With DFT (PBEsol), we obtain for the band of the C-C stretch of CH bonded to two C and Mo (mixed with the bend of CH bonded to two C and two Mo; C-C stretch of CH bonded to two C and two Mo; the 2nd highest in wavenumber of 3 such; one mode per cell) at the reacting site after the step C5H5* → C5H4* + H* (earlier: Cp is adsorbed alone) on uncovered (110) face of molybdenum (computational cell 1.1 nm² in area) (remark: not checked against measurements; the product may have lower forms) an IR intensity per cell from the dynamic dipole normal to the surface of 0.0 km/mol. With DFT (PBEsol), we obtain for the band of the O-H stretch of weakly hydrogen-bonded OH bonded to Si (the lower in wavenumber of 2 such; one mode per cell) at the reacting site before the step Sn-O-H* + HfCl4 → Sn-O-HfCl3* + HCl (earlier: SnCl4 binds at O-H and loses Cl as HCl, then H2O replaces the grafted group's Cl with OH, releasing HCl (three times)) on α-cristobalite SiO<sub>2</sub>(101) with a single-silanol density of 4.9 nm⁻² (computational cell 1.6 nm² in area) (remark: not checked against measurements) an IR intensity per cell from the dynamic dipole normal to the surface of 14 km/mol. With rev-vdW-DF2, we obtain for the band of the bend of SiH bonded to Ge and two Si (2 modes per cell) at the reacting site after the step Si2H6(g) → Si2H5* + H* (at two bonded surface atoms (bare Ge and bare Ge)) on (110)-oriented silicon with hydrogen surface termination outside the reaction site (computational cell 1.3 nm² in area) (remark: not checked against measurements; the product may have lower forms) an IR intensity per cell from the dynamic dipole normal to the surface of 1.8 km/mol. Calculations on the band of the rock of CH3 bonded to Si (mixed with the antisymmetric Si-C stretch of CH3 bonded to Si; the 3rd highest in wavenumber of 3 such; one mode per cell) at the reacting site after the step SiMe2(NMe2)2 → SiMe2(NMe2)* + NMe2* on bare monoclinic HfO2(-111) (1.3 nm² cell) with DFT (PBEsol) (remark: not checked against measurements; the product may have lower forms; rough, from few k-points) yield an IR band intensity per simulation cell (sum over both field directions parallel to the surface) of 6.7 km/mol. With r2SCAN+rVV10, we obtain for the band of the antisymmetric N-H stretch of weakly hydrogen-bonded NH2 bonded to Hf and Si (the higher in wavenumber of 2 such; one mode per cell) at the reacting site after the step N-H* + N-HfCl3* → (N)2HfCl2* + HCl (earlier: HfCl4 binds at N-H and loses Cl as HCl) on β-Si3N4(0001) with 6.0 NH2 and 6.0 NH per nm² (1.5 nm² cell) (remark: not checked against measurements; the product may have lower forms) an IR intensity per cell from the dynamic dipole normal to the surface of 7.1 km/mol. Calculations on the band of the antisymmetric deformation of CH3 bonded to Ir (2 modes per cell) at the reacting site before the step Me* → CH2* + H* (earlier: Me is adsorbed alone) on uncovered (111) face of iridium (computational cell 1.0 nm² in area) with rev-vdW-DF2 (remark: not checked against measurements) yield an IR intensity per cell from the dynamic dipole normal to the surface of 0.0 km/mol. With r2SCAN+rVV10, we obtain for the band of the antisymmetric Hf-Cl stretch of Cl bonded to Hf (one mode per cell) at the reacting site after the step O-H* + O-HfCl3* → (O)2HfCl2* + HCl (earlier: HfCl4 binds at O-H and loses Cl as HCl) on amorphous InGaZnO<sub>4</sub> with 6.9 OH/nm² (computational cell 1.2 nm² in area) (remark: not checked against measurements; one small patch, and a learned potential made the glass; the product may have lower forms) an IR intensity per cell from the dynamic dipole normal to the surface of 33 km/mol. Calculations on the band of the symmetric Hf-N stretch of NH2 bonded to Hf (one mode per cell) at the reacting site before the step N-H* + N-Hf(NH2)3* → (N)2Hf(NH2)2* + NH3 (earlier: HfCl4 binds at N-H and loses Cl as HCl, then NH3 replaces the grafted group's Cl with NH2, releasing HCl (three times)) on (10-10) surface of AlN with one NH<sub>2</sub> group bonded to each outermost aluminum and one hydrogen atom to each outermost nitrogen (computational cell 0.9 nm² in area) with DFT (PBEsol) (remark: not checked against measurements; another conformer than in r2SCAN+rVV10) yield an IR intensity per cell from the dynamic dipole normal to the surface of 53 km/mol. Calculations on the band of the symmetric Si-C stretch of CH3 bonded to Si (one mode per cell) at the reacting site after the step SiMe3(NMe2) → SiMe3* + NMe2* on InAs(110), clean surface (computational cell 1.6 nm² in area) with rev-vdW-DF2 (remark: not checked against measurements; the product may have lower forms) yield an IR intensity per cell from the dynamic dipole normal to the surface of 3.8 km/mol. Calculations on the band of the antisymmetric W-C stretch of C bonded to O, Ru and three W (one mode per cell) at the reacting site after the step Ru(dmbd)(CO)3 → Ru(dmbd)(CO)2* + CO* (dmbd = 2,3-dimethylbutadiene) on uncovered (110) face of tungsten (computational cell 1.1 nm² in area) with rev-vdW-DF2 (remark: not checked against measurements; the product may have lower forms) yield an IR intensity per cell from the dynamic dipole normal to the surface of 0.3 km/mol. Calculations on the band of the C-H stretch of CH2 bonded to C and two Rh (the lower in wavenumber of 2 such; one mode per cell) at the reacting site before the step Et* + H* → C2H6 (earlier: C2H6 dissociates at a bond to H) on bare Rh(111) (1.0 nm² cell) with DFT (PBEsol) (remark: not checked against measurements) yield an IR intensity per cell from the dynamic dipole normal to the surface of 2.9 km/mol. With DFT (PBEsol), we obtain for the band of the up-and-down vibration of H bonded to three Ru (2 modes per cell) at the reacting site after the step SiH2Cl* → SiH2* + Cl* (earlier: SiH2Cl2 dissociates at its bond to Cl) on uncovered (0001) face of ruthenium (computational cell 1.0 nm² in area) (remark: not checked against measurements; two H had left the Si atom beforehand, which the equation doesn't show; the product may have lower forms) an IR intensity per cell from the dynamic dipole normal to the surface of 0.2 km/mol.